Simulation summary

La<sub>3</sub>Au<sub>3</sub>As<sub>4</sub> in I-43d
functional: r²SCAN
orientationally averaged coefficient of linear thermal expansion α<sub>L</sub> at room temperature from fully quasiharmonic r²SCAN calculations: 17.0 ppm/K
percentage of the positive CTE contribution offset by negative-Grüneisen modes at room temperature (r2SCAN): 0.00 %

Rb2CdGe in Cmcm
functional: r²SCAN
magnetic moment: 0.00 μB per atom